HSE06 on r2SCAN geometries run on a-Ga-Zn-O (cation ratio Ga:Zn = 5:1), O atom (bonded to 3 Ga; 2.80 Å from the defect) at an O vacancy with one H 2.9 Å away (charge -1; as H on metal; the missing O was bonded to 3 Ga; the metals nearest to the vacant site are Ga at 1.5 Å, Ga at 1.6 Å, Ga at 2.1 Å, Ga at 3.1 Å and Ga at 3.5 Å) (remark: such values missed their lab check; a learned potential made the glass; metals trap two of the electrons) finished: quadrupole coupling C_Q of ¹⁷O = 6.23 MHz
HISS run on N on O's site near the interface of amorphous SiO2 on amorphous InGaZnO4, 6.5 Å into the amorphous InGaZnO4 from interface 1 (remark: one site in one model; a metastable level in HSE06; the glass itself may hold the carrier; includes a wider rearrangement of the stack; an unsure charge correction; the same calculation in HSE06 missed its lab check) finished: transition level above valence band of amorphous InGaZnO4 (+4/+3) = 3.45 eV, transition level above valence band of amorphous InGaZnO4 (+3/+2) = 2.87 eV
rev-vdW-DF2 run on CH3-precovered Ru(0001) (3.9 CH3 per nm²) with adsorbed RuCl2(CO)3, 1.02 nm² cell (remark: it may split as it lands) finished: net Bader charge on the adsorbate = -1.27 e, work function change on adsorption = 1.20 eV, highest harmonic wavenumber of the adsorbate = 2005 cm-1
r2SCAN+rVV10//rev-vdW-DF2 run on cleavage of the Co–CH3C(O)CC(CH3)O bond in Co(CH3C(O)CC(CH3)O)(acac)* to form Co(acac)* and CH3C(O)CC(CH3)O* on Co/Si-terminated CoSi2(110), acac: acetylacetonate (remark: this method puts whole depositions too far uphill; the surface itself rearranges) finished: reaction energy (each species adsorbed separately) = -1.98 eV